Simulation summary

intermetallic Y$_{4}$RuAu (C2/c, #15), gold-197 Mössbauer spectra
functional: r²SCAN
nuclear quadrupole splitting of Au: 1.77 mm/s
electric field gradient (EFG) V$_{zz}$ at gold nuclei: 14.8 ×10²¹ V/m²
Au-site field-gradient asymmetry parameter: 0.90

GaTiSbO$_{6}$ (P4$_{2}$nm, #102)
functional: r²SCAN+SOC
intrinsic conductivity normalised by the relaxation time τ at 900 K: 1e-05 ×10¹⁸ per Ω m s

ordered W$_{0.875}$Mo$_{0.125}$Se$_{2}$ (P$\bar{6}$m2, #187)
functional: HSE06+SOC
intrinsic a-axis conductivity normalised by the relaxation time τ at 600 K: 1.3e-05 ×10¹⁸ per Ω m s
σ$_{c}$/τ (undoped, 600 K): 9.4e-06 ×10¹⁸ per Ω m s

rhombohedral GeSb$_{2}$Te$_{4}$(0001)/tetragonal BaO$_{2}$(001) stack
functional: r²SCAN+rVV10 with HSE06 band edges
remark: this method missed its lab check
CBO (GeSb$_{2}$Te$_{4}$ relative to BaO$_{2}$): -2.75 eV

melt-quenched amorphous Te$_{0.59}$Sb$_{0.22}$Se$_{0.19}$
functional: r²SCAN
static k value: 34.102

LaRuIrB$_{2}$ (lanthanum ruthenium iridium boride) (I$\bar{4}$m2, #119), iridium-193 Mössbauer spectra
functional: r²SCAN
nuclear quadrupole splitting of Ir: 6.48 mm/s
electric field gradient (EFG) V$_{zz}$ at iridium nuclei: 42.0 ×10²¹ V/m²
Ir-site field-gradient asymmetry parameter: 0.00

intermetallic MoCoIr$_{2}$ (Cmcm, #63)
functional: r²SCAN
electric field gradient (EFG) V$_{zz}$ at iridium nuclei: 4.91 ×10²¹ V/m²
Ir-site field-gradient asymmetry parameter: 0.22
magnitude of the Ir quadrupole coupling constant: 96.9 MHz
highest pure quadrupole resonance frequency of iridium: 48.8 MHz

K$_{3}$BaAc$_{2}$O$_{6}$ (potassium barium actinium oxide) (C2/m, #12)
functional: HSE06
max abs(m) in O atomic spheres: 0.42 Bohr magnetons

TlPt$_{2}$Se$_{3}$ (thallium platinum selenide) (P$\bar{3}$m1, #164), F replacing Se (FSe)
functional: HSE06
charge-state transition level (+/0) referenced to the VBM: 0.22 eV
charge-state transition level (+/0) under the CBM: 0.77 eV
charge-state transition level (0/-) referenced to the VBM: 0.77 eV
charge-state transition level (0/-) under the CBM: 0.22 eV

intermetallic CrNi$_{2}$Pd (P4/mmm, #123)
functional: r²SCAN+SOC
MAE per unit volume: 0.084 MJ/m³
magnetocrystalline anisotropy (MCA): 0.026 meV per magnetic atom

MgCo$_{2}$IrC (magnesium cobalt iridium carbide) (P4/mmm, #123)
functional: r²SCAN+SOC
cobalt orbital moment m$_{orb}$ for S ∥ c: 0.009 Bohr magnetons
carbon orbital moment m$_{orb}$ for S ∥ c: 0.006 Bohr magnetons
orbital moment μ$_{L}$ of Co for spins parallel to the a axis: 0.032 Bohr magnetons
orbital moment μ$_{L}$ of C for spins parallel to the a axis: -0.001 Bohr magnetons

TiO$_{2}$(100) (rutile type)/Rh(001) interface
functional: r²SCAN+rVV10
remark: this method failed a lab check: a work of adhesion's change between two substrates
work of separation W$_{sep}$: 1.39 J m⁻²
work of adhesion (limited to the metal's work of cohesion): 1.39 J m⁻²
Young's contact angle: 123 degrees

Rb$_{6}$I$_{5}$ (rubidium iodide) (C2/m, #12)
functional: r²SCAN+rVV10 shifted to the HSE06 gap
long-wavelength index of refraction: 1.97
electronic contribution to the dielectric constant: 3.88
589 nm refractive index: 1.27
optical birefringence (λ → ∞): 0.038
birefringence (λ = 589 nm): 0.161
direct optical absorption onset E$_{onset}$ at 1 μm⁻¹: 0.82 eV

Sr$_{2}$InTaO$_{6}$ (strontium indium tantalum oxide) (I4/m, #87), electrons in the conduction band
functional: HSE06+SOC
(S²σ/τ)_max at room temperature: 6.0 ×10¹⁰ W/(m K² s)
(S²σ/τ)_max at T = 600 K: 15 ×10¹⁰ W/(m K² s)
(S²σ/τ)_max at T = 900 K: 24 ×10¹⁰ W/(m K² s)

ML Bi$_{2}$Se$_{3}$ in contact with Ru(10$\bar{1}$1)
functional: r²SCAN+rVV10 with HSE06 band edges
remark: the sheet didn't stay whole; this method failed a lab check: a barrier's change between two contacts, against spectra
n-SBH: -0.711 eV

CeMoF$_{6}$ (cerium molybdenum fluoride) (P312, #149)
functional: r²SCAN+U
average Bader charge of Ce: 2.38 e
average Bader charge of Mo: 2.20 e
average Bader charge of F: -0.76 e

AgIn$_{2}$AsS$_{2}$ (I$\bar{4}$m2, #119), Mn replacing In (MnIn), in the growth regime where the defect forms most readily
functional: r²SCAN+rVV10 with HSE06 band edges
ΔE$_{f}$(q = 0) with the Fermi energy at the VBM: 1.04 eV

Cr$_{2}$(CN$_{2}$)$_{3}$ (R$\bar{3}$c, #167), 300 K
functional: r²SCAN
Γ$_{4ph}$ as a percentage of Γ$_{total}$ for heat-carrying phonons: 5
coherences' conductivity κ$_{C}$ as a percentage of total lattice thermal conductivity: 1

RbPdCr2O8 (P-3)
functional: r²SCAN shifted to the HSE06 gap
optical absorption coefficient for vertical transitions at a wavelength of 589 nm: 11 per μm
ideal solar conversion efficiency of a 0.5 micron thick PV cell without phonon-assisted absorption: 22.1 %

intermetallic NiIr$_{2}$Pd (R$\bar{3}$m, #166), iridium-193 Mössbauer spectra
functional: r²SCAN
nuclear quadrupole splitting of Ir: 0.84 mm/s
electric field gradient (EFG) V$_{zz}$ at iridium nuclei: 5.42 ×10²¹ V/m²
Ir-site field-gradient asymmetry parameter: 0.00

Bi$_{4}$O$_{4}$Se$_{3}$ (Amm2, #38)
functional: HSE06+SOC
intrinsic carrier concentration n$_{i}$ at room temperature: 2.9e+13 cm⁻³

matlockite-type NdOCl, antisite O on the Cl sublattice (OCl)
functional: HSE06
remark: 4f levels left out
charge-state transition level (+/0) referenced to the VBM: 2.06 eV
charge-state transition level (+/0) under the CBM: 4.01 eV
charge-state transition level (0/-) referenced to the VBM: 2.39 eV
charge-state transition level (0/-) under the CBM: 3.67 eV

SrNiTeO$_{6}$ (P312, #149), mobile holes (h⁺)
functional: HSE06+SOC
remark: The holes are so heavy that they may hop rather than move in bands, which the calculation assumes
S (600 K, doping 1e+18 cm⁻³): 856 uV/K
S (600 K, doping 1e+19 cm⁻³): 657 uV/K
S (600 K, doping 1e+20 cm⁻³): 459 uV/K
S (600 K, doping 1e+21 cm⁻³): 262 uV/K

intermetallic Cu$_{2}$PtGa (Pmmn, #59)
functional: r²SCAN
electric field gradient (EFG) V$_{zz}$ at platinum nuclei: -10.1 ×10²¹ V/m²
Pt-site field-gradient asymmetry parameter: 0.42

intermetallic Sr$_{5}$AuZn$_{2}$ (I4/mcm, #140), gold-197 Mössbauer spectra
functional: r²SCAN
nuclear quadrupole splitting of Au: -1.56 mm/s
electric field gradient (EFG) V$_{zz}$ at gold nuclei: -14.7 ×10²¹ V/m²
Au-site field-gradient asymmetry parameter: 0.00

intermetallic Sc$_{4}$CoPt$_{2}$Zn (R$\bar{3}$m, #166)
functional: r²SCAN+SOC
Co orbital moment for magnetization along [0.50 1 −0.15]: 0.053 Bohr magnetons
Pt orbital moment for magnetization along [0.50 1 −0.15]: 0.016 Bohr magnetons
Co orbital moment for magnetization along [0.50 1 0.21]: 0.056 Bohr magnetons
Pt orbital moment for magnetization along [0.50 1 0.21]: 0.001 Bohr magnetons

YInSe$_{3}$ (yttrium indium selenide) (R3m, #160)
functional: r²SCAN+rVV10
rms atomic displacement of yttrium per Cartesian direction at 298 K: 0.101 Å
rms atomic displacement of indium per Cartesian direction at 298 K: 0.114 Å
rms atomic displacement of selenium per Cartesian direction at 298 K: 0.107 Å

intermetallic Y$_{12}$Co$_{6}$Ga (Im$\bar{3}$, #204)
functional: r²SCAN
bandwidth of the spin-wave dispersion: 367 meV

intermetallic Co$_{5}$Ir (C2/m, #12)
functional: r²SCAN
electric field gradient (EFG) V$_{zz}$ at iridium nuclei: 4.25 ×10²¹ V/m²
Ir-site field-gradient asymmetry parameter: 0.83
magnitude of the Ir quadrupole coupling constant: 83.9 MHz
highest pure quadrupole resonance frequency of iridium: 46.6 MHz

intermetallic FeCoNiPt (Pmmm, #47)
functional: r²SCAN+SOC
μ₀H_K: 11 T

MgCd$_{2}$Te$_{3}$ (magnesium cadmium telluride) (Cc, #9)
functional: r²SCAN+rVV10
rms displacement of Te along the a axis at 298 K: 0.133 Å
√⟨u_b²⟩ of Te at 298 K: 0.132 Å
rms thermal displacement of Te atoms parallel to c at 298 K: 0.134 Å

PdSn4 on Ga2AsP(001)
functional: r²SCAN
interfacial energy: 0.65 J m⁻²